First-principles data

At the r²SCAN+D3(BJ) level, Nb1 S6 Te2 W3 [Imm2] (with the lattice vectors of W3VS6Te2) shows an average DOS within approximately ±0.4 eV of the Fermi level of 0.282 states/eV per atom.
At the MGGAC level, pyrite-type GeN2 (biaxially strained by +1% in the (001) plane) shows an average electron effective mass of 0.52 m0.
At the r2SCAN level, PtAu5 [P-62m] (-1% uniaxial strain along [1-100]) shows a computed E_gap of 0.0 eV.
At the PBEsol level, H1 Na1 Te1 [P2_1/m] shows a formation enthalpy of -0.4 eV per atom.
According to OFR2, Ga2AlNAs2 [P-3m1] has a formation enthalpy of 0.1 eV per atom.
At the HISS level, O8 Ta3 Ti1 [I-42m] shows a magnetic moment per atom of 0.2 μB per atom.
According to PBEsol+DMFT, Ga1 Mn1 Pd2 [I4/mmm] has a max. long-lived d moment (PM state) of 3.813 μ_B and a largest unscreened (instantaneous) d-shell local moment of 3.916 μ_B.
According to PET-OMAD-S (machine-learned potential), Ga1 Li1 Pt1 Ti1 [F-43m] has a mean atomic volume of 14 Å³/atom.
According to PBEsol, Mo1 Nb1 [Pm-3m] (uniaxial strain ε = -3% along [110]) (remark: without LO-TO splitting) has a top zone-centre optical mode of 266 cm^-1.
At the MACE-MPA-0 (machine-learned potential) level, TiPd2Co [P4/mmm] shows a single-crystal elastic constant C44 of 113.0 GPa, a polycrystalline Poisson's ratio ν (Hill average) of 0.283, a polycrystalline longitudinal sound velocity of 5.732 km/s, a S-wave velocity of the polycrystalline material of 3.152 km/s and a Debye temperature (elastic) of 433.7 K.
At the r²SCAN+SOC level, Bi1 La2 Te1 [Cmme] shows a mean atomic volume of 36 Å³/atom.
According to PET-OMat-S (machine-learned potential), Fe6 Ga1 Ge1 [P-6m2] (remark: without LO-TO splitting) has a top zone-centre optical mode of 284 cm^-1.
At the HSE06 level, Mg4 S7 Sn3 [Imm2] (at p = 1 GPa) shows a mean atomic volume of 21 Å³/atom.
According to PET-MAD-S 1.6 (machine-learned potential), BaAu2AlSn [P4/nmm] has a lowest optical phonon frequency at Γ (imaginary shown as negative) of -45.75 cm^-1.
According to HSE06, Ga1 Li3 N2 [Ia-3] (biaxially strained by -3% in the (110) plane) has an average electron effective mass of 0.37 m0.
According to r²SCAN-L, O6 Pb1 Sn1 Sr2 [C2/m] has an average electron effective mass of 0.42 m0.
At the r2SCAN level, B1 Ga1 P2 [R3m] shows an incompressibility of 114 GPa.
At the HSE06 level, Co1 Ir7 Ru4 [C2] (-3.6% axial strain along [010] at fixed cross-section) shows an average DOS within approximately ±0.4 eV of the Fermi level of 0.671 states/eV per atom, an energy difference ΔE with respect to the unstrained lattice of 45.85 meV/atom and a uniaxial stress σ (positive in tension) of -32.12 GPa.
According to r²SCAN+D3(BJ), sudovikovite (PtSe2) (sheared by +2.25% between the [1-100] and [11-20] axes) has a nearest-neighbor distance averaged over all atoms of 2.505 angstrom, a minimum distance from Se to its nearest neighbors of 2.505 angstrom and a distance from selenium to the furthest atom in its first coordination sphere of 2.523 angstrom.
According to r2SCAN, Cr2 Fe1 O8 Sr1 [P-3m1] (uniaxial strain ε = +1% along [11-20]) has an average DOS within approximately ±0.4 eV of the Fermi level of 0.244 states/eV per atom, a spin polarization near EF of -99.49 %, a maximum site-projected spin moment of 3.782 μ_B, an energy difference ΔE with respect to the unstrained lattice of 0.326 meV/atom and a uniaxial stress σ (positive in tension) of 0.781 GPa.
According to HSE06+D3, C4H4N8 [P2_1/c] (remark: doubtful) has a harmonic mean of the directional hole effective masses of 3.037 m0.
At the vdW-DF-cx level, RhPdNi2Ge2 [P4mm] (+0.75% uniaxial strain along [100]) shows an average DOS within approximately ±0.2 eV of the Fermi level of 0.401 states/eV per atom.
At the rev-vdW-DF2 level, B2 C8 Hg1 N8 [P-3m1] (at p = 1.5 GPa) shows a computed E_gap of 4.3 eV.
According to PBEsol, Ir2 Mg1 Mn1 [R-3m] has a mass density of 14.00 g/cc, a nearest-neighbor distance averaged over all atoms of 2.605 angstrom, a lattice parameter a of 4.271 angstrom, a c of 10.44 angstrom and a ⟨dNN⟩ (Ir site, 8-fold coordination) of 2.614 angstrom.